Cu₂Pt₃ [#166] by PET-OMAD-S (machine-learned potential) -> Voigt–Reuss–Hill shear modulus 77.74 GPa, VRH-averaged elastic modulus E 208.6 GPa, C11 381.9 GPa, C12 163.6 GPa, C13 142.7 GPa, C33 326.9 GPa
PdTiGe [#189], +2.4% axial strain along [0001] at fixed cross-section by SevenNet-l3i5 (machine-learned potential) -> E_strained − E_unstrained 5.029 meV atom⁻¹, σ (uniaxial, tension positive) 4.135 GPa
PdLa₂ [#62] by BLYP -> electronic DOS in a window of about ±0.4 eV centered on the Fermi energy 1.117 states/eV per atom
Zn₄O₃S [#121], +1.6% axial strain along [110] at fixed cross-section by optB88-vdW -> computed lowest direct band-gap energy E_dir 0.964 eV
NaAuF4 [P4/mmm] by DFT-r2SCAN -> ΔHf -1.5 eV/atom
Sr2BiI [P4/mmm] by PET-OMat-S (machine-learned potential) -> C44 9.52 GPa, νH 0.267, longitudinal wave speed cL in a polycrystal 2.851 km s⁻¹, transverse sound velocity vt of the polycrystalline aggregate 1.607 km s⁻¹, elastic Debye temperature θD 155.3 K
Ba3Zn2Pb2Si2 [Cm] by DFT-r2SCAN -> electronic DOS in a window of about ±0.2 eV centered on the Fermi energy 0.251 states/eV per atom
TiF3Cl [Pm-3m] by DFT-r2SCAN (remark: doubtful: the run may have ended in a false, metastable or unconverged electronic or spin state) -> net magnetic moment μ 0.1 μB/atom